Calculated properties

Calculations on beryllium-doped wurtzite ZnO (8.33% of cation sites) ((0001) layer biaxially strained by +1%, one quasi-random Zn44Be4O48 structure, one polar domain) with r2SCAN+rVV10 (remark: this method missed its lab check) yield an out-of-plane d33,f of a substrate-clamped film of 6.66 pm/V.